- NbTiSi4 (Amm2), neutral Nb-on-Ti antisite defect, simulation box of 30 atoms: r²SCAN mean outward shift of the defect site's first shell of neighbours 0.029 Å, largest shift of a host atom 0.043 Å
- Ti2W2Cu (Cm), neutral Cu vacancy, 25-atom cell: GGA-PBEsol mean outward shift of the defect site's first shell of neighbours -0.016 Å, largest shift of a host atom 0.090 Å
- MoCrN2 (P6_3/mmc), neutral Cr monovacancy, simulation box of 32 atoms: GGA-PBEsol mean outward shift of the defect site's first shell of neighbours 0.042 Å, largest shift of a host atom 0.084 Å
- Ga2NAs (P3m1), neutral As monovacancy, simulation box of 36 atoms: GGA-PBEsol mean outward shift of the defect site's first shell of neighbours -0.404 Å, largest shift of a host atom 0.452 Å
- SnMgO2 (Pm), neutral Mg monovacancy (site 1 of 3), simulation box of 24 atoms: r2SCAN+D3(BJ) mean outward shift of the defect site's first shell of neighbours 0.328 Å, largest shift of a host atom 1.062 Å
- ordered Ge0.4Si0.6 (Cm), neutral Ge monovacancy (next to 4 Si), simulation box of 30 atoms: GGA-PBEsol mean outward shift of the defect site's first shell of neighbours -0.291 Å, largest shift of a host atom 0.331 Å
- ZnK4P2 (R-3m), neutral P monovacancy, +1% biaxial strain in the (0001) plane, 28-atom supercell: GGA-PBEsol mean outward shift of the defect site's first shell of neighbours -0.384 Å, largest shift of a host atom 0.384 Å
- ordered MoS0.75Se1.25 (P3m1), neutral S monovacancy (site 1 of 3), simulation box of 36 atoms: r2SCAN+D3(BJ) mean outward shift of the defect site's first shell of neighbours 0.014 Å, largest shift of a host atom 0.108 Å
- WHfN2 (P3), neutral W monovacancy (6-fold site), simulation box of 36 atoms: GGA-PBE mean outward shift of the defect site's first shell of neighbours 0.091 Å, largest shift of a host atom 0.106 Å
- aluminum phosphide (Imm2), neutral P monovacancy, -1% biaxial strain in the (110) plane, 32-atom supercell: GGA-PBEsol mean outward shift of the defect site's first shell of neighbours -0.232 Å, largest shift of a host atom 0.319 Å
- ordered CdS0.5Se0.5 (P4/mmm), neutral S-on-Se antisite defect, simulation box of 32 atoms: GGA-PBEsol mean outward shift of the defect site's first shell of neighbours -0.055 Å, largest shift of a host atom 0.062 Å
- trinickel tetrasulfide (I4_1/amd), neutral Ni-on-S antisite defect, simulation box of 28 atoms: r²SCAN mean outward shift of the defect site's first shell of neighbours 0.115 Å, largest shift of a host atom 0.319 Å